Computed values

crystal, symmetry, case, theory, remark, average DOS within approximately ±0.2 eV of the Fermi level [states/eV per atom]
VMo4Ge3, I4/mcm, "(101) slab, slab thickness = 6.5 Å", r²SCAN, -, 0.642
TmCo2Ge2, I4/mmm, "(100) slab, slab thickness = 3.9 Å", LDA+U, doubtful, 1.196
Zr2ZnIn, I4/mmm, "(100) surface, 8.7 Å film", r²SCAN, -, 0.895
WB2, R-3m, "(11-20) surface, 9.0 Å film", r²SCAN, -, 0.368